{"formula": "amorphous In-Ga-Sn-Zn oxide (In:Ga:Sn:Zn = 2:1:1:2)", "xc": "r2SCAN meta-GGA", "remark": "a learned potential made the glass; not checked against measurements", "fraction of Ga atoms with coordination number 4 [%]": 57, "fraction of Ga atoms with coordination number 5 [%]": 42, "fraction of Ga atoms with coordination number 6 [%]": 2}
{"formula": "amorphous InGaZnO4", "xc": "r2SCAN meta-GGA", "remark": "a learned potential made the glass", "fraction of Ga atoms with coordination number 4 [%]": 69, "fraction of Ga atoms with coordination number 5 [%]": 28, "fraction of Ga atoms with coordination number 6 [%]": 3}